hexagonal CrNb$_3$S$_6$ (chromium niobium sulfide) [P6$_3$22] (ferromagnetic) was studied in GGA-PBEsol (remark: doubtful: the cell isn't fully relaxed), where its formation enthalpy equals -1.17 eV/atom.
Within HSEsol, an atomically thin sheet of HAlO$_2$ (uniaxial ΔL/L$_0$ = -1.2% along the in-plane direction orthogonal to a shortest lattice vector) (remark: doubtful: the run may have ended in a false, metastable or unconverged electronic or spin state) is found to have a VBM depth below vacuum of 6.95 eV.
Within GGA-PBEsol, trigonal Ta$_3$Nb$_5$N$_8$ (tantalum niobium nitride) [P3m1] (+3% biaxial strain parallel to (0001)) is found to have a calculated electronic band gap of 0.00 eV.
cubic perovskite SrHfO$_3$ was studied in GGA-PBE, where its ε$_∞$ (isotropic average) equals 4.362, its n$_∞$ (orientational average) equals 2.088, its extraordinary minus ordinary refractive index equals 0.000 and its lowest Γ-point phonon frequency excluding acoustic modes (imaginary reported as negative) equals -40.57 1/cm.